Computed values

[PBEsol+DMFT] trigonal VWS3Se in P3m1, at 4 GPa: largest local d moment surviving at long times in the paramagnet = 0.481 μB, largest unscreened (instantaneous) d-shell local moment = 1.811 μB, m*/m_band = 1.462
[vdW-DF2] tetragonal ZnCoSe2 in P-4m2: max. atomic spin moment ms = 2.086 μB
[r2SCAN+D3(BJ)] 2H-SnS2 in P-3m1: lowest q = 0 optical phonon frequency ν_opt (minus sign if imaginary) = 209.0 cm⁻¹
[PET-OMat-S (machine-learned potential)] Ba3NbFe2S9 in P-3m1, at 2 GPa: V/N = 21.4 Å³/atom
[r2SCAN+D3(BJ)] Ti3Te2Se in C2/m: electronic density of states near the Fermi level (within about 0.4 eV) = 0.694 states/eV per atom
[optB88-vdW] triclinic C20H17ClN2O4 in P1, at 8 GPa (remark: doubtful): CBM effective mass = 3.43 m_0
[GGA-PBEsol] orthorhombic Ir5Co in Amm2, 90° spiral spin structure: magnetization M = 0.00 μ_B/atom
[r2SCAN meta-GGA] hexagonal Ti4SnSiC2 in P-6m2, uniaxially strained by -1% along [11-20]: lattice constant a = 3.108 Å, c = 13.27 Å, ρ = 5.452 g cm⁻³, mean nearest-neighbor separation = 2.291 Å, distance from tin to the closest atom in its first coordination shell = 2.946 Å, longest center-to-vertex distance in the Sn coordination polyhedron = 3.108 Å
[r2SCAN meta-GGA] tetragonal ordered Cd0.2Hg0.8Se in I-4, ε_biax = -4.5% in the (001) plane: out-of-plane strain normal to (001) = 6.549 %
[r2SCANh] monoclinic La2ScInO6 in P2_1/c, at 3 GPa: theoretical direct gap Eg,dir = 5.335 eV
[AM05] tetragonal KScRu2O6 in P4/mmm, at 12 GPa: electronic density of states near the Fermi level (within about 0.2 eV) = 0.582 states/eV per atom
[HSE06 hybrid DFT] HfS in P63/mmc: V/N = 16.8 Å³/atom